DFT results

Formula, Symmetry, System, Method, Remark, Result
KLi₂ICl₂, I4̄2m, -, DFT (PBEsol), -, elastic constant C11 19.14 GPa; elastic constant C12 21.26 GPa; elastic constant C13 14.96 GPa; elastic constant C33 27.19 GPa; elastic constant C44 0.42 GPa
Pd₄Nb₃Si₄, Immm, -, HSE06 hybrid DFT, -, volume 15.1 Å³/atom
CuNiNb₆, Pm3̄, -, r2SCAN meta-GGA, -, density 8.581 g/cm³; mean distance to the nearest neighbour 2.598 Å; lattice constant a 5.086 Å; mean distance from the Cu site to its 12 nearest neighbours 2.849 Å
chalcopyrite CuBSe₂, I4̄2d, -, GW (G₀W₀@HSE06), -, calculated smallest direct gap 2.395 eV; median energy of the optical transitions 5.864 eV
SnPt₂Y, P6₃/mmc, -, AM05, -, density of states within about 0.2 eV of the Fermi level 0.445 states/eV per atom
MnCoSn, I4mm, -, r2SCAN meta-GGA, -, bulk modulus 98 GPa
AgPtK₅O₂, P4/mmm, -, MACE-MPA-0 (machine-learned potential), without LO-TO splitting, top optical phonon 436 cm-1
RuTiBaO₆, P3̄1m, -, DFT (PBEsol), -, volume 14.6 Å³/atom
FeTi₃O₆, Cmc2₁, -, LAK, doubtful: the gap is so narrow that the bands may be inverted, mean electron mass 4.86 m_e
WRu4NiAl2, R-3m, -2.4% biaxial strain in the (10-10) plane, r2SCAN meta-GGA, -, lattice constant a 4.289 Å; lattice constant c 20.13 Å; density 11.13 g/cm³; mean distance to the nearest neighbour 2.491 Å; shortest distance from Ru to its first shell of neighbours 2.469 Å; longest distance from Ru to its first shell of neighbours 3.029 Å
Al₅InAs₃Sb₃, P3m1, -, MS1, -, volume 27.4 Å³/atom
Pd₅Hf, Cmmm, -, HSE06 hybrid DFT, -, density of states within about 0.2 eV of the Fermi level 0.213 states/eV per atom
Pd2NiIn, P4/mmm, -, HSE06 hybrid DFT, -, calculated band gap 0.00 eV
PS₃F, Pc, -, HLE17, -, mean electron mass 2.05 m_e
Pd₂LaCaAs₂, P3̄m1, -, r2SCAN meta-GGA, -, volume 21.9 Å³/atom
Ru₂B₃, P6₃/mmc, 10 GPa, r2SCAN meta-GGA, -, change in volume -2.981 %
TiZrMg₂O₆, R3, -1.2% equibiaxial strain in (112̄0), CHGNet 0.3.0 (machine-learned potential), -, volume 11.0 Å³/atom
Zn₅MgS₃Te₃, P3m1, "+1.5% strain along [112̄0], no Poisson relaxation", HSE06@PBE, -, calculated band gap 1.26 eV
Mg3Y2CuAu, P1, -, DFT (PBEsol), -, density of states within about 0.4 eV of the Fermi level 0.622 states/eV per atom; energy relative to the Amm2 order 0.809 meV/atom
Ti₃HfSi₄, Pmmm, -, DFT-LDA, -, density of states within about 0.2 eV of the Fermi level 0.580 states/eV per atom
Cu₃Ag₄Co, P3m1, +1.5% equibiaxial strain in (101̄0), DFT (PBEsol), -, "density of states within about 0.2 eV of the Fermi level 0.508 states/eV per atom; spin polarisation near the Fermi level -41.75 %; largest spin moment on one atom 1.783 μB; energy relative to the unstrained cell 3.307 meV/atom; mean in-plane stress, positive in tension 2.736 GPa"
WPdS₂Se₂, C2/m, -, DFT-LDA, -, density of states within about 0.2 eV of the Fermi level 0.537 states/eV per atom
Sn₂Cu₃Pd₄, C2/m, -, WC, -, density of states within about 0.2 eV of the Fermi level 0.286 states/eV per atom
InBiF₆, R3̄, -, SCAN, doubtful: it includes the strain energy of another functional's geometry, energy of formation -2.60 eV/atom